First-principles data

## Mg2Cu4SiGeS6Se2 (Cm), at 15 GPa
HSE06 results
me*: 0.39 m₀

## rhombohedral NaSc₂BiO₆ (R3, No. 146)
PBEsol results
me*: 0.65 m₀

## tetragonal SrCdW₂O₈ (I4̄, No. 82)
HSE06 results
me*: 0.90 m₀

## orthorhombic ordered Zn₀.₄Cd₀.₆S₀.₂Se₀.₈ (Imm2, No. 44)
TASK results
me*: 0.17 m₀

## monoclinic Ir₂P₃N (P2₁, No. 4)
PBEsol results
me*: 1.43 m₀

## tetragonal AgAlGeS₄ (I4̄, No. 82), uniaxial strain ∥ [001]: +2%
LDA results
remark: doubtful
me*: 0.33 m₀

## rhombohedral Sn₂BiNbO₆ (R3, No. 146)
rev-vdW-DF2 results
me*: 1.21 m₀

## rhombohedral CsKInBi (R3m, No. 160), at p = 0.5 GPa
AK13 results
me*: 0.63 m₀

## tetragonal K₅AgO₂Se (P4/mmm, No. 123)
HISS results
remark: doubtful
me*: 0.66 m₀

## monoclinic ferrous pyrophosphate (C2/m, No. 12), uniaxial strain ∥ [010]: +0.5%
PBEsol results
remark: doubtful: the gap is so narrow that the bands may be inverted
me*: 8.77 m₀

## monoclinic ordered Cd₀.₂₅Hg₀.₂₅Zn₀.₅Te (Pm, No. 6), +2.4% equibiaxial strain in (001), other strain components zero
GLLB-SC results
me*: 0.05 m₀

## orthorhombic PbMgSe₂ (Pmmn, No. 59)
rev-vdW-DF2 results
me*: 0.29 m₀

## ScGaAl2O6 (P-3m1)
PBEsol results
me*: 0.43 m₀

## MgZn4S3Se2 (Imm2)
WC results
me*: 0.15 m₀

## rhombohedral SrPdH₆ (R3̄m, No. 166)
PBEsol results
me*: 0.33 m₀

## monoclinic AlBiO₃ (C2/m, No. 12)
AM05 results
me*: 0.75 m₀

## orthorhombic ordered Ga₀.₁₂₅Al₀.₈₇₅As (Pmm2, No. 25)
TASK results
remark: doubtful
me*: 0.33 m₀

## trigonal Ba₃SrNb₂O₉ (P3̄m1, No. 164), uniaxial strain ∥ [112̄0]: -1.2%
PBEsol results
remark: doubtful: the result may have an error that comes from the set-up or the analysis
me*: 0.75 m₀

## monoclinic C₁₀H₄Br₂N₄S₄ (P2₁/c, No. 14), at p = 2 GPa
HISS results
me*: 1.36 m₀

## trigonal KYZnCl₆ (P312, No. 149)
BEEF-vdW results
me*: 0.77 m₀

## orthorhombic Ti₃Pt₃Ge₂Si (Imm2, No. 44), biaxially strained by +1.6% in the (001) plane
r2SCAN results
me*: 0.55 m₀

## cubic SrCaFeH₆ (F4̄3m, No. 216)
MGGAC results
me*: 1.25 m₀

## 21R-silicon carbide (R3m, No. 160), at p = 6 GPa
revTPSS results
me*: 0.48 m₀
expt.: SiC (α, wurtzite, P63mc) at ambient pressure: electron mass 0.6 m_e

## β-iron disilicide, at p = 2 GPa
OFR2 results
me*: 6.02 m₀